formula, case, functional, remark, precursor-state adsorption energy before reaction (negative = bound) [eV], "reaction energy with the separated reactants as the zero of energy, to the product [eV]"
otherwise Cl-saturated Ge(001)(2×1), "reaction SiCl4(g) → SiCl3* + Cl* (dissociative adsorption) at the two atoms of one dimer (bare Ge and bare Ge), 2.56 nm² surface cell", rev-vdW-DF2//r2SCAN+rVV10, not checked against measurements, -0.57, -0.96